First-principles data

Formula	Theory	log10 k_f(200 °C) in s⁻¹	log10 k_f(300 °C) in s⁻¹	log10 k_f(400 °C) in s⁻¹	log10 k_b (s⁻¹ per site, unit coverages) at 300 °C
surface reaction Ti(NH₂)I₄_ads → Ti(NH)I₄_ads + H_ads on TiN(100), N/Ti termination	harmonic transition-state theory on RPBE//rev-vdW-DF2	0.6	2.7	4.3	6.9